Computed values

With vdW-DF-C09, we obtain for CsBiSe2 (space group R-3m) (on the lattice of TlBiSe2) an average electron effective mass of 0.17 mₑ.
Calculations on hexagonal La2O2S (space group P-3m1) (biaxial ε∥ = +2.4%, (0001) plane) with LAK yield an average electron effective mass of 1.01 mₑ.
Calculations on antifluorite Rb2Se (space group Fm-3m) ((001)-plane biaxial strain: +2.4%, cell clamped out of plane) with GGA-PBEsol yield an average electron effective mass of 0.31 mₑ.
With GLLB-SC, we obtain for AlGaN2 (space group R3m) (under 4.5 GPa) an average electron effective mass of 0.25 mₑ.
Calculations on beta-SrCN2 with GGA-PBEsol yield an average electron effective mass of 0.58 mₑ.
With LDA, we obtain for zinc blende BAs ((001)-plane biaxial strain: +3%, cell clamped out of plane) an average electron effective mass of 0.30 mₑ.
Calculations on NaNCO (space group R3m) with GGA-PBE yield an average electron effective mass of 0.67 mₑ.
With PBEsol+D3(BJ), we obtain for LaKO2 (space group R-3m) an average electron effective mass of 0.83 mₑ.